{"compound": "clean Al(111)", "system": "O atom (bonded to H and C, and to Al of the surface) of intact adsorbed iPrOH, at a coverage of 0.91/nm²", "method": "r²SCAN ΔSCF on r²SCAN+rVV10 geometries", "remark": "not checked against measurements", "core-level O 1s binding-energy shift (relative to O bonded to H and C in gaseous iPrOH, after adding the adsorbate-free surface's work function) [eV]": -0.35, "initial-state part of the O 1s shift (relative to O bonded to H and C in gaseous iPrOH, after adding the adsorbate-free surface's work function) [eV]": 2.66, "final-state (screening) part of the O 1s shift (relative to O bonded to H and C in gaseous iPrOH, after adding the adsorbate-free surface's work function) [eV]": -3.01}
{"compound": "a-InGaO (In:Ga = 1:2)", "system": "O atom (neighbours Ga at 1.81 Å (which has 4 O), Ga at 1.83 Å (4 O), Ga at 2.04 Å (4 O); 2.42 Å from the defect) at an O vacancy holding two H (charge 0; as two H on metals; the missing O was bonded to 1 In and 2 Ga; nearest metals Ga at 2.0 Å, Ga at 2.2 Å, In at 2.3 Å, Ga at 2.8 Å and Ga at 3.5 Å)", "method": "r²SCAN ΔSCF", "remark": "not checked against measurements; a learned potential made the glass", "ΔEB(O 1s) with respect to the pristine-film O average [eV]": 0.06}
{"compound": "amorphous Al2O3 on amorphous InGaZnO4", "system": "O atom (bonded to 1 Ga at 1.80 Å, 1 In at 2.07 Å and 1 Zn at 2.16 Å; 4.2 Å from the defect's centre; 5.0 Å into the amorphous InGaZnO4 from the interface) at C on O's site with added H (charge +7; 2.8 Å into the amorphous InGaZnO4 from the interface) in a stack", "method": "r²SCAN ΔSCF on HSE06 geometries", "remark": "atoms' shifts narrowly missed their lab check; one small model of the interface; includes a wider rearrangement of the stack; an unsure alignment; atoms move off their sites", "O 1s BE shift vs. the same atom without the defect [eV]": 1.09}
{"compound": "HfO2/SiO2 doped with La on (001)-oriented Si", "system": "O atom (bonded to 1 P at 1.65 Å and 1 Si at 1.66 Å with an angle of 147°; bonded to the added P; at the Si/SiO2 interface at the channel's lower face) at a Si dangling bond (backed by two Si and one O) with P in place of the Si (charge 0; 0.3 Å into the Si from the Si/SiO2 interface at the channel's lower face) in a stack", "method": "PBEsol ΔSCF on HSE06 geometries", "remark": "atoms' shifts narrowly missed their lab check; one small model of the interface", "O 1s core-level shift relative to the mean binding energy inside the defect-free amorphous SiO2 on the channel's upper face [eV]": -1.04, "initial-state (ground-state) contribution to the O 1s CLS vs. the mean line in defect-free amorphous SiO2 on the upper face of the channel [eV]": 0.25, "final-state ΔEB of O 1s relative to the mean line in amorphous SiO2 on the channel's upper surface without the defect [eV]": -1.29}
{"compound": "In-Ga-Zn oxide (amorphous, 1:3:6 metal atomic ratio)", "system": "O atom (neighbours Ga at 1.84 Å (which has 4 O), Ga at 1.89 Å (4 O), Zn at 2.01 Å (5 O)), quenched sample no. 5, free of defects", "method": "r²SCAN ΔSCF", "remark": "not checked against measurements; a learned potential made the glass", "ΔEB(O 1s) with respect to the pristine-film O average [eV]": 0.33}
{"compound": "Al2O3-on-silicon system with (001) substrate orientation", "system": "O atom (bonded to 3 Al at 1.72 to 2.02 Å; 2.4 Å from the defect's centre; 2.3 Å into the amorphous Al2O3 from the interface) at an O vacancy (charge 0; 3.8 Å into the amorphous Al2O3 from the interface) in a stack", "method": "PBEsol ΔSCF on HSE06 geometries", "remark": "atoms' shifts narrowly missed their lab check; one small model of the interface; includes a wider rearrangement of the stack", "O 1s BE shift vs. the same atom without the defect [eV]": -0.85, "initial-state part of the defect-induced O 1s BE shift (same atom, with vs. without the defect) [eV]": -0.59, "core-hole screening contribution to the O 1s shift with respect to the same atom in the absence of the defect [eV]": -0.26}
{"compound": "amorphous In-Ga-Zn oxide (In:Ga:Zn = 1:1:2)", "system": "O atom (neighbours Zn at 1.96 Å (which has 4 O), In at 2.03 Å (4 O), In at 2.07 Å (5 O)), defect-free, quenched sample 8", "method": "LAK ΔSCF on r²SCAN geometries", "remark": "not checked against measurements; a learned potential made the glass", "ΔEB(O 1s) with respect to the pristine-film O average [eV]": -0.32}
{"compound": "a-InZnO (In:Zn = 1:3)", "system": "O atom (neighbours Zn at 1.97 Å (which has 4 O), Zn at 1.98 Å (3 O), Zn at 2.07 Å (4 O), In at 2.31 Å (5 O); 2.62 Å from the defect) at an O vacancy holding one H (charge +1; as H on metal; the missing O was bonded to 2 In and 2 Zn; nearest metals Zn at 1.9 Å, Zn at 2.2 Å, In at 2.4 Å, In at 2.4 Å and Zn at 3.1 Å)", "method": "r²SCAN ΔSCF", "remark": "not checked against measurements; a learned potential made the glass; without the cell's charged background, about 0.2 eV higher per unit of positive charge", "ΔEB(O 1s) with respect to the pristine-film O average [eV]": 0.46}
{"compound": "non-crystalline Al2O3 layer over a non-crystalline In3GaZn2O8 underlayer", "system": "O atom (bonded to 2 Al at 1.72 to 1.93 Å and 1 In at 2.11 Å; 2.4 Å from the defect's centre; 0.9 Å into the amorphous Al2O3 from the interface) at an O vacancy (charge +2; 0.1 Å into the amorphous In3GaZn2O8 from the interface) in a stack", "method": "r²SCAN ΔSCF on HSE06 geometries", "remark": "atoms' shifts narrowly missed their lab check; one small model of the interface; includes a wider rearrangement of the stack; atoms move off their sites", "O 1s core-level shift with respect to the mean binding energy in the interior of a-Al2O3 without the defect [eV]": -0.13}
{"compound": "a-GaZnO (Ga:Zn = 2:1)", "system": "O atom (neighbours Ga at 1.92 Å (which has 4 O), Zn at 1.94 Å (4 O), Zn at 2.00 Å (4 O), Zn at 2.16 Å (4 O)), quenched sample no. 4, free of defects", "method": "r²SCAN ΔSCF", "remark": "not checked against measurements; a learned potential made the glass", "ΔEB(O 1s) with respect to the pristine-film O average [eV]": 0.17}
{"compound": "In-Ga-Zn oxide (amorphous, 2:3:1 metal atomic ratio)", "system": "O atom (neighbours Ga at 2.01 Å (which has 4 O), Zn at 2.07 Å (4 O), In at 2.18 Å (4 O), In at 2.25 Å (6 O); 1.93 Å from the defect) at an O vacancy with one H 4.2 Å away (charge -1; as H on metal; the missing O was bonded to 2 In and 2 Ga; the metals nearest to the vacant site are In at 1.6 Å, Zn at 1.8 Å, Ga at 1.9 Å, Ga at 3.1 Å and Ga at 3.6 Å)", "method": "r²SCAN ΔSCF", "remark": "not checked against measurements; a learned potential made the glass; it may ionize in a larger cell; metals trap two of the electrons, and in HSE06 such forms are almost never as stable as charge +1; without the cell's charged background, about 0.2 eV higher per unit of positive charge", "ΔEB(O 1s) with respect to the pristine-film O average [eV]": -1.08}
{"compound": "non-crystalline Al2O3 layer over a non-crystalline SiO2 underlayer", "system": "O atom (bonded to 4 Al at 1.82 to 2.04 Å; 4.3 Å from the defect's centre; 5.4 Å into the amorphous Al2O3 from the interface) at an O vacancy (charge +2; 3.7 Å into the amorphous Al2O3 from the interface) in a stack", "method": "r²SCAN ΔSCF on HSE06 geometries", "remark": "atoms' shifts narrowly missed their lab check; one small model of the interface; includes a wider rearrangement of the stack", "O 1s BE shift vs. the same atom without the defect [eV]": 1.38}
{"compound": "CH3-functionalized a-SiO2 with 4.1 Si-CH3 sites per nm²", "system": "O atom (in a molecule with no bond to the surface; bonded to C and Hf) of intact adsorbed Hf(MeCp)2Me(OMe), at a coverage of 0.69/nm²", "method": "PBEsol ΔSCF on r²SCAN+rVV10 geometries", "remark": "not checked against measurements; one small patch, and a learned potential made the glass", "core-level O 1s binding-energy shift (relative to O bonded to C and Hf in gaseous Hf(MeCp)2Me(OMe)) [eV]": -0.99}
{"compound": "a-InGaO (In:Ga = 3:1)", "system": "O atom (neighbours Ga at 1.87 Å (which has 4 O), Ga at 1.92 Å (4 O), In at 2.33 Å (6 O), In at 2.34 Å (5 O); 2.58 Å from the defect) at an O vacancy (charge +2; the missing O was bonded to 2 In and 2 Ga; nearest metals Ga at 2.2 Å, Ga at 2.3 Å, In at 2.3 Å, In at 2.4 Å and Ga at 3.6 Å)", "method": "r²SCAN ΔSCF", "remark": "not checked against measurements; a learned potential made the glass; without the cell's charged background, about 0.2 eV higher per unit of positive charge", "ΔEB(O 1s) with respect to the pristine-film O average [eV]": 0.92}
{"compound": "non-crystalline HfO2 layer over a non-crystalline InGaZn4O7 underlayer", "system": "O atom (bonded to 3 Zn at 1.97 to 2.00 Å and 1 In at 2.27 Å; 4.6 Å from the defect's centre; 3.3 Å into the amorphous InGaZn4O7 from the interface) at an O vacancy with added N (charge +1; 0.2 Å into the amorphous HfO2 from the interface) in a stack", "method": "r²SCAN ΔSCF on HSE06 geometries", "remark": "atoms' shifts narrowly missed their lab check; one small model of the interface", "O 1s BE shift vs. the same atom without the defect [eV]": 0.09}
{"compound": "a-Al2O3/β-Ga2O3(-201)", "system": "O atom (bonded to 3 Ga at 1.89 to 1.93 Å; 2.5 Å from the defect's centre; 6.1 Å into the β-Ga2O3 from the other interface) at an O vacancy (charge +2; 6.0 Å into the β-Ga2O3 from the interface) in a stack", "method": "r²SCAN ΔSCF on HSE06 geometries", "remark": "atoms' shifts narrowly missed their lab check; one small model of the interface; the glass has partly ordered", "O 1s BE shift vs. the same atom without the defect [eV]": 0.94}
{"compound": "non-crystalline HfO2 layer over a non-crystalline In3GaZn2O8 underlayer", "system": "O atom (bonded to 2 Al at 1.78 to 1.82 Å and 1 Zn at 1.88 Å; bonded to the added Al; 1.2 Å into the amorphous HfO2 from the interface) at an O vacancy with 2 Al in place of 2 Hf beside it (charge 0; 1.1 Å into the amorphous HfO2 from the interface) in a stack", "method": "HSE06 ΔSCF", "remark": "atoms' shifts narrowly missed their lab check; one small model of the interface; includes a wider rearrangement of the stack; atoms move off their sites", "O 1s BE shift vs. the same atom without the defect [eV]": -0.16}
{"compound": "SiO2-on-silicon system with (110) substrate orientation", "system": "O atom (bonded to 2 Si at 1.62 to 1.66 Å with an angle of 136°; 3.8 Å from the defect's centre; 0.2 Å into the amorphous SiO2 from the interface) at interstitial H (charge -1; 1.3 Å into the amorphous SiO2 from the interface) in a stack", "method": "PBEsol ΔSCF on HSE06 geometries", "remark": "atoms' shifts narrowly missed their lab check; one small model of the interface", "O 1s core-level shift with respect to the mean binding energy in the interior of a-SiO2 without the defect [eV]": -1.29, "initial-state contribution to the O 1s core-level shift relative to the mean line position inside defect-free amorphous SiO2 [eV]": -0.19, "final-state relaxation component of the oxygen 1s photoemission shift from the average line inside the amorphous SiO2 before the defect is introduced [eV]": -1.10}
{"compound": "a-GaZnO (Ga:Zn = 5:1)", "system": "O atom (neighbours Ga at 1.87 Å (which has 4 O), Ga at 1.88 Å (5 O), Ga at 1.98 Å (4 O); 2.66 Å from the defect) at interstitial H (charge -1; as H on metal; nearest metals Ga at 1.5 Å, Ga at 2.4 Å, Ga at 2.6 Å, Ga at 3.0 Å and Ga at 3.1 Å)", "method": "HSE06 ΔSCF on r²SCAN geometries", "remark": "not checked against measurements; a learned potential made the glass; usually not the lowest form at this charge; without the cell's charged background, about 0.2 eV higher per unit of positive charge", "ΔEB(O 1s) with respect to the pristine-film O average [eV]": -0.61}
{"compound": "monoclinic Ga2O3", "system": "Zr_Ga–H_i, charge 0, on the Ga site with 6 O at 1.94 to 2.07 Å, atom: O with 3 Ga at 1.87 to 1.88 Å, 2.3 Å from the defect", "method": "PBEsol ΔSCF on r²SCAN geometries", "remark": "such values missed their lab check", "O 1s binding energy shift with respect to the corresponding site in the pristine bulk [eV]": -0.41, "O 1s core-level binding energy shift relative to the average over O sites in the perfect crystal [eV]": -0.31}
{"compound": "clean W(110)", "system": "O atom (in C11H10Co2O5; bonded to C, and to 3 W of the surface) of the adsorbed product of the step CCTBA → CO* + C11H10Co2O5* (CCTBA dissociates at its Co-C bond), at a coverage of 0.88/nm²", "method": "RPBE ΔSCF on r²SCAN+rVV10 geometries", "remark": "not checked against measurements; the product may have lower forms", "ΔEB(O 1s) + Φ(adsorbate-free surface), relative to gaseous Co2(CO)6(HC≡CtBu), O bonded to C [eV]": -2.50}
{"compound": "In-Ga-Zn oxide (amorphous, 3:1:1 metal atomic ratio)", "system": "O atom (neighbours In at 2.12 Å (which has 4 O), In at 2.13 Å (4 O), In at 2.28 Å (6 O), In at 2.40 Å (6 O); 2.31 Å from the defect) at an O vacancy (charge +2; the missing O was bonded to 2 In and 2 Zn; nearest metals Zn at 2.1 Å, In at 2.2 Å, In at 2.4 Å, Zn at 3.1 Å and In at 3.8 Å)", "method": "LAK ΔSCF on r²SCAN geometries", "remark": "not checked against measurements; a learned potential made the glass; without the cell's charged background, about 0.2 eV higher per unit of positive charge", "ΔEB(O 1s) with respect to the pristine-film O average [eV]": 0.86}
{"compound": "In-Ga-Zn oxide (amorphous, 4:1:1 metal atomic ratio)", "system": "O atom (neighbours In at 2.18 Å (which has 5 O), In at 2.26 Å (5 O), In at 2.31 Å (6 O), In at 2.35 Å (5 O); 2.15 Å from the defect) at an O vacancy (charge +2; the missing O was bonded to 2 In and 1 Zn; nearest metals Zn at 1.9 Å, In at 1.9 Å, In at 2.3 Å, In at 3.1 Å and In at 3.2 Å)", "method": "HSE06 ΔSCF on r²SCAN geometries", "remark": "not checked against measurements; a learned potential made the glass; without the cell's charged background, about 0.2 eV higher per unit of positive charge", "ΔEB(O 1s) with respect to the pristine-film O average [eV]": -0.20}
{"compound": "m-HfO2", "system": "Sn_Hf–Cu_i, charge +1, atom: O with 1 Cu at 1.99 Å, 3 Hf at 2.20 to 2.40 Å and 1 Sn at 2.21 Å, 2.0 Å from the defect", "method": "PBEsol ΔSCF on r²SCAN geometries", "remark": "such values missed their lab check", "O 1s binding energy shift with respect to the corresponding site in the pristine bulk [eV]": 0.59, "O 1s core-level binding energy shift relative to the average over O sites in the perfect crystal [eV]": 0.83}
{"compound": "(100) surface of Si0.5Ge0.5 with each dimer capped by OH at silicon and H at germanium, the groups alternating sides along the row", "system": "O atom (in C5H2F6O2; bonded to C, and to Si of the surface; accepting an H bond from O) of reacted hexafluoroacetylacetone (enol) (inserted into a surface Ge-Si bond), at a coverage of 0.82/nm²", "method": "r²SCAN ΔSCF on r²SCAN+rVV10 geometries", "remark": "not checked against measurements; one random arrangement of the alloy; other products may be lower", "O 1s binding energy shift with respect to O bonded to C in Hhfac vapor [eV]": -2.23, "initial-state part of the O 1s shift (relative to O bonded to C in gaseous Hhfac) [eV]": -0.48, "final-state (screening) contribution to the O 1s core-level binding-energy shift relative to O bonded to C in gaseous Hhfac [eV]": -1.75}
{"compound": "a-InGaO (In:Ga = 2:1)", "system": "O atom (of those within 4 Å) whose 1s level changes most at an O vacancy (charge +2)", "method": "r²SCAN ΔSCF", "remark": "not checked against measurements; a learned potential made the glass; without the cell's charged background, about 0.2 eV higher per unit of positive charge; some sites aren't minima in HSE06; some sites include a lasting rearrangement of the glass", "O 1s core-level shift (CLS) from the mean O 1s binding energy of the defect-free film, averaged over the 6 sites with 3 In and 1 Ga nearest neighbours [eV]": 0.13, "O 1s core-level shift (CLS) from the mean O 1s binding energy of the defect-free film, averaged over the 4 sites with 1 In and 2 Ga nearest neighbours [eV]": 0.65}
{"compound": "TiN(111)–orthorhombic Hf0.5Zr0.5O2–TiN(111) sandwich structure with its oxygen content raised by 5.6 atoms/nm²", "system": "O atom (bonded to 1 Ti at 1.91 Å and 2 Zr at 2.01 to 2.13 Å; 2.5 Å from the defect's centre; 1.9 Å into the orthorhombic Hf0.5Zr0.5O2 from the electrode's outer plane that the polarization points away from) at interstitial O (1.5 Å into the orthorhombic Hf0.5Zr0.5O2 from the electrode's outer plane that the polarization points away from) in a stack", "method": "r²SCAN ΔSCF", "remark": "atoms' shifts narrowly missed their lab check; one small model of the interface; the oxide has a head-to-head domain wall; includes a wider rearrangement of the stack; atoms move off their sites; the shift's zero is unsure by a few tenths of an eV", "O 1s core-level binding energy shift, referenced to the mean line 3 to 5.5 Å from the metal in orthorhombic Hf0.5Zr0.5O2 without the defect [eV]": -1.61}
{"compound": "HfO2/SiO2 on Si0.5Ge0.5(001) strained to Si", "system": "O atom (bonded to 2 Si at 1.65 to 1.66 Å with an angle of 142°; 2.1 Å from the defect's centre; 0.1 Å into the Si0.5Ge0.5 from the Si0.5Ge0.5/SiO2 interface at the channel's upper face) at a Si dangling bond (backed by one Ge, one O and one Si) with added F (charge 0; 0.2 Å into the Si0.5Ge0.5 from the Si0.5Ge0.5/SiO2 interface at the channel's upper face) in a stack", "method": "HSE06 ΔSCF", "remark": "atoms' shifts narrowly missed their lab check; one small model of the interface; the alloy is an ordered stand-in; includes this model's interface dipole", "O 1s core-level shift relative to the mean binding energy inside the defect-free amorphous SiO2 on the channel's upper face [eV]": -0.86}
{"compound": "glassy InGaZnO4", "system": "O atom (neighbours Zn at 1.88 Å (which has 4 O), Zn at 2.02 Å (4 O), Zn at 2.03 Å (4 O), In at 2.31 Å (4 O); 2.54 Å from the defect) at an O vacancy holding one H (charge -1; as H on metal; the missing O was bonded to 2 In, 1 Ga and 1 Zn; nearest metals In at 1.8 Å, Zn at 1.9 Å, Ga at 2.3 Å, In at 2.6 Å and Zn at 3.0 Å)", "method": "HSE06 ΔSCF on r²SCAN geometries", "remark": "not checked against measurements; a learned potential made the glass; it may ionize in a larger cell; metals trap two of the electrons, and in HSE06 such forms are almost never as stable as charge +1; without the cell's charged background, about 0.2 eV higher per unit of positive charge", "ΔEB(O 1s) with respect to the pristine-film O average [eV]": -0.88}
{"compound": "hydroxylated (0001) surface of hexagonal La2O3 with 10.0 OH groups per nm²", "system": "surface O atom (bonded to 2 H and 2 La; donating 2 H bonds to O; 0.2 Å above the adsorbate-free surface's top heavy atom) beside reacted SiH2I2 (split into H2ISi (on O) and I (on La)), at a coverage of 0.83/nm²", "method": "HSE06 ΔSCF on r²SCAN+rVV10 geometries", "remark": "its lab check passed, but had no case like this; one of several forms of this termination; the surface is metastable, as it has a lower form; the substrate's O line converged slowly; other products may be lower; a little less sure, as it converged slowly", "oxygen 1s core-electron binding energy shift (ΔCEBE) from the same level in the substrate [eV]": 4.15}
{"compound": "non-crystalline SiO2 layer over a non-crystalline InGaZnO4 underlayer", "system": "added O atom (bonded to 1 O at 1.46 Å and 1 In at 2.21 Å with an angle of 104°; 3.2 Å into the amorphous InGaZnO4 from the interface) at interstitial O (charge 0; 3.2 Å into the amorphous InGaZnO4 from the interface) in a stack", "method": "HSE06 ΔSCF", "remark": "atoms' shifts narrowly missed their lab check; one small model of the interface; includes a wider rearrangement of the stack", "O 1s core-level shift with respect to the mean binding energy in the interior of a-InGaZnO4 without the defect [eV]": 1.29}
{"compound": "amorphous In-Ga-Zn oxide (In:Ga:Zn = 1:3:2)", "system": "O atom (neighbours Ga at 1.83 Å (which has 4 O), Ga at 1.89 Å (4 O), Zn at 2.18 Å (5 O), In at 2.50 Å (6 O); 3.86 Å from the defect) at an O vacancy (charge +2; the missing O was bonded to 3 Ga; nearest metals Ga at 1.9 Å, Ga at 2.1 Å, Ga at 2.4 Å, Ga at 3.3 Å and Ga at 3.3 Å)", "method": "HSE06 ΔSCF on r²SCAN geometries", "remark": "not checked against measurements; a learned potential made the glass; includes a lasting rearrangement of the glass; without the cell's charged background, about 0.2 eV higher per unit of positive charge", "ΔEB(O 1s) with respect to the pristine-film O average [eV]": 0.82}